1. second transition state in the aqueous cleavage of the Si-H bond of SiH(SiH3)2-H (a cluster model of silicon) by OH⁻, 6 further explicit waters, etchant at 1 mol/L, associative path; at this point: Si-H breaks and H transfer: ωB97M-V/SMD//B3LYP-D4 Si-H WBO (bond to leaving group) 0.19, IAO partial charge of the central Si 0.60 e, leaving H atom charge (IAO) -0.29 e
2. diamond cubic Si (space group Fd-3m), Ta migration by the interstitial mechanism, path: the lowest for long-range travel, charge 0: DFT-HSE06 (remark: a change of spin could lower the barrier) migration energy 2.58 eV
3. ZnO:H (P6₃mc) with [H] = 8.8×10²⁰ cm⁻³ (2.08% of O sites), without spin-orbit coupling, r2SCAN cell size and shape kept as before doping, periodically spaced neutral dopants, local point group 3m: TASK on r2SCAN geometries (remark: the same calculation in HSE06 missed its lab check; another form is close in energy, and other methods may prefer it) computed carrier-induced bandgap shift at matched electron density (undoped host, uniform neutralising background) -0.045 eV, increase in the absorption threshold energy on adding the same number of electrons to the undoped host in jellium 1.059 eV, optical mass of the pristine host at the same free-electron density with compensating jellium 0.431 mₑ, unscreened ħω_p (undoped host, same electron count, jellium background) 1.68 eV
4. elementary step MoO2Br2* + * → MoO2Br* + Br* on Mo(111): rev-vdW-DF2 (remark: this method missed its lab check; the barrier may be too low, as DFT didn't follow the whole path; it probably has a faster way to split) ETS − EIS, with the adsorbed reactant as initial state 0.07 eV, apparent activation energy relative to the gas-phase reactant -6.39 eV
5. a-InGaO (In:Ga = 1:2), In atom (bonded to 5 O at 2.06 to 2.31 Å), quenched sample no. 2, free of defects: LAK on r2SCAN geometries (remark: such values missed their lab check, which had only other elements; a learned potential made the glass) ¹¹⁵In nuclear quadrupole coupling constant (C_Q) 305 MHz
6. the gas-phase dissociative ionization e⁻ + La(SH)2 → La(SH) + SH⁺ + 2 e⁻: r2SCAN-D4//ωB97X-D3(BJ) (remark: not checked against measurements) Eth (thermochemical, 0 K) 14.13 eV
7. bare (0001) face of cobalt, reaction [C2H3O2]* + Ru(EtCp)2 → EtCp* + [C2H3O2]Ru(EtCp)* (Ru(EtCp)2 = bis(ethylcyclopentadienyl)ruthenium) at a full inhibitor layer of acetic acid (bound by AcOH → C2H3O2* + ½ H2; 6.8 per nm²), 1.47 nm² surface unit cell: rev-vdW-DF2//r2SCAN+rVV10 (remark: not checked against measurements; a surface atom is drawn up, over an unknown barrier; from a constrained structure, not a true saddle) ETS relative to the separated reactants 5.95 eV, transition-state energy relative to the adsorbed state 6.53 eV
8. gaseous Rh(MeCp)(C4H6), name: (butadiene)(methylcyclopentadienyl)rhodium: PBE0-D3(BJ)//ωB97X-D3(BJ) (remark: not checked against measurements; the ion is at best metastable) adiabatic EA with rearrangement of the anion -0.32 eV, vertical detachment energy of the rearranged anion 1.48 eV
9. Ge(111), with one H on each top Ge atom, band of the Ge-H stretch of GeH bonded to three Ge (9 modes per cell), 1.2 nm² cell: DFT-PBEsol mean bond distance of the stretching bonds 1.553 Å
10. gas-phase ligand exchange MoHCp(CO)3 + AlH3 → MoH2(CO)3 + AlH2Cp: PW6B95-D3(BJ)//ωB97X-D3(BJ) (remark: not checked against measurements) relative enthalpy ΔH of the singlet TS in step 1 of 2 at 298 K (separated reactants as zero) 61.1 kJ/mol
11. complex of SiF3CH2CH3 with Zn(C2H5)F formed when SiF4 and Zn(C2H5)2 exchange ligands in the gas phase, total electron spin 0: ωB97X-D3(BJ) entropy relative to the separated reactants at 298 K and 1 bar -139.7 J/(mol K), sum of Hirshfeld atomic charges Σq over the fragment from reactant 1 -0.35 e
12. zinc-blende InAs (space group F-43m), Ta on In's site, charge +2, no free-carrier scattering: PBEsol (partly with r2SCAN force constants) + T-matrix and Boltzmann transport (remark: the same calculation in r2SCAN missed its lab check on dopants that give free carriers; the defect's scattering is probably a little low; the change in the bonds probably reaches beyond the atoms calculated; from a small supercell, whose images affect the defect strongly; the host's gap nearly or wholly closes in this functional) defect density required to reduce the lattice thermal conductivity by 10% at 300 K 8.2e+18 cm⁻³, defect density required to reduce the lattice thermal conductivity by 50% at 300 K 1.2e+20 cm⁻³
13. H transfer from adsorbed cyclo[C(CH3)(SiH3)CHCHCHCH] to the Si-terminated PtSi(011) surface (indexed with b < a < c) to form adsorbed cyclo[C(CH3)(SiH2)CHCHCHCH]: rev-vdW-DF2 (remark: not checked against measurements) surface reaction energy ΔE, each adsorbate in its own cell -1.21 eV
14. amorphous mixed oxide of indium, gallium and zinc in the atomic proportions 1:1:2, Zn atom (neighbours O at 1.88, 1.88 and 1.97 Å; nearest metal Zn at 2.84 Å; 2.76 Å from the defect) at an O vacancy (charge +2; the missing O was bonded to 1 In and 3 Zn; nearest metals In at 2.1 Å, Zn at 2.3 Å, Zn at 2.5 Å, Zn at 2.8 Å and Ga at 3.4 Å): r2SCAN ΔSCF (remark: not checked against measurements; a learned potential made the glass; without the cell's charged background, about 0.2 eV higher per unit of positive charge) ΔEB(Zn 2p) with respect to the pristine-film Zn average 0.66 eV
15. wurtzite GaN, iron-hydrogen pair (Fe_Ga–H_i), charge 0, spin 2, about Cs symmetry, nucleus: Ga with 4 N at 1.92 to 1.96 Å, 3.25 Å from the atom with the most spin, mean of 2 alike: DFT-HSE06 (remark: the isotropic part lacks core polarization) isotropic hyperfine parameter a(⁶⁹Ga) 15.9 MHz, dipolar hyperfine coupling T(⁶⁹Ga) (A∥ = A_iso + 2T) 1.19 MHz
16. C16 NiZr2, geometry optimized at the r²SCAN level: PBEsol + Boltzmann transport with a constant relaxation time (remark: the same calculation in r2SCAN missed its lab check on Hall coefficients for a constant mean free path; the mean Hall coefficient's sign depends on the scattering that is assumed) ordinary RH at 295 K (H ∥ a, low-field limit, negative if electron-like) 0.685 ×10⁻¹⁰ m³/C, 295 K low-field ordinary Hall coefficient (B along c, electrons negative, holes positive) -2.44 ×10⁻¹⁰ m³/C, 295 K ordinary Hall coeff. (low field, avg. over directions, − for electrons, + for holes) -0.358 ×10⁻¹⁰ m³/C
17. polar o-ZrO2 with 6.25% of the cations replaced by Ba and 3.12% of the O sites left vacant as compensation, (111) layer strained biaxially by 0%, random alloy modelled by a single Zr30Ba2O62 SQS, no domain walls, long axis as 1 and polarization direction as 3, fluorite taken as the nonpolar reference: r2SCAN+rVV10 (remark: not checked against measurements) stiffness coefficient C11 336 GPa, stiffness coefficient C22 309 GPa, stiffness coefficient C33 322 GPa, stiffness coefficient C23 102 GPa, stiffness coefficient C13 99 GPa, stiffness coefficient C12 122 GPa
18. (110)-oriented TiO2/ZrO2 superlattice in the rutile structure, Pm structure, 3/1 cation layers per period, no external stress: HSE06 on r2SCAN+rVV10 geometries (remark: not checked against measurements; the rutile cell can't hold a distortion that may lower it; functionals give different space groups) computed band gap 3.73 eV
19. third TS in the Si-Ge bond-breaking reaction between NH2O⁻(aq) and the SiGe model cluster SiH2(GeH3)-GeH3, 3 further explicit waters, etchant at 1 mol/L, associative path; at this point: Si-O forms and H transfer: ωB97M-V/SMD//B3LYP-D4 IAO partial charge of the central Si 0.89 e, leaving Ge atom charge (IAO) -0.11 e, forming-bond Si–O Wiberg index 0.39
20. a free-standing (100) film of 8 cation layers cut from tetragonal (P42/nmc) ZrO2, indexed on a 3.6 × 3.6 × 5.2 Å cell, with 1 HF taken up on each face per 37 Å² cell: r2SCAN on r2SCAN+rVV10 geometries (remark: not checked against measurements; rough, as the bare film leaves this phase) average adsorption energy E_ads per HF molecule, referenced to the clean slab (negative if favourable) -1.989 eV
21. gaseous Hf(NH2)(NMe2)3, name: amidotris(dimethylamido)hafnium: ωB97M-V//ωB97X-D3(BJ) contribution of nitrogen 2p atomic orbitals to the molecular orbital that loses an electron on vertical ionization 72 %, contribution of hydrogen 1s atomic orbitals to the molecular orbital that loses an electron on vertical ionization 17 %, contribution of hafnium 5d atomic orbitals to the molecular orbital that loses an electron on vertical ionization 6 %, RMS radius of the orbital vacated by vertical ionization 1.7 Å
22. CrB-type AlHf, (011) single crystal, in-plane transport perpendicular to [100], fully diffuse surface scattering (p = 0): r2SCAN + a Boltzmann size-effect model (remark: not checked against measurements; its bulk resistivity comes from a calculation that missed its lab check) line resistivity at 295 K (5 nm CD, aspect ratio 1) 86.8 μΩ-cm, line resistivity at 295 K (10 nm CD, aspect ratio 1) 64.3 μΩ-cm, line resistivity at 295 K (20 nm CD, aspect ratio 1) 53.0 μΩ-cm
23. InGaZnO4 in a low-density amorphous state at 5.53 g/cm³, O atom (bonded to 2 In and 1 Zn; 3.60 Å from the defect) at an O vacancy holding two H (charge 0; as two H on metals; the missing O was bonded to 2 In and 1 Zn; nearest metals In at 2.0 Å, Zn at 2.1 Å, In at 2.1 Å, Zn at 3.6 Å and Zn at 3.6 Å): DFT-r2SCAN (remark: such values missed their lab check; a learned potential made the glass) ¹⁷O quadrupole coupling constant (C_Q) 5.22 MHz, electric field gradient asymmetry parameter 0.49
24. gas-phase dissociative ionization e⁻ + InF3(NCMe) → InF2(NCMe) + F⁺ + 2 e⁻, NCMe: acetonitrile: r2SCAN-D4//ωB97X-D3(BJ) (remark: not checked against measurements) Eth (thermochemical, 0 K) 22.20 eV